Crystal  Case  Functional  Remark  Ground-state intrinsic atomic orbital charge q_IAO of In [e]
amorphous HfO2 on amorphous In2O3  In atom (bonded to 5 O at 2.07 to 2.46 Å and 1 S at 2.68 Å; bonded to the added S; 0.9 Å into the amorphous HfO2 from the interface) at an O vacancy with added S (charge +6; 2.2 Å into the amorphous HfO2 from the interface) in a stack  HSE06  one small model of the interface; includes a wider rearrangement of the stack  1.10